DFT results

compound	symmetry	theory	remark	energy of mixing ΔE_mix (reference states: Cs2InBiI6 and Rb2InBiI6, both in space group Fm-3m) [meV per atom]
CsRbInBiI6	#216	hybrid DFT (HSE06)	doubtful: the cell and its end members may not have kept one structure	0.065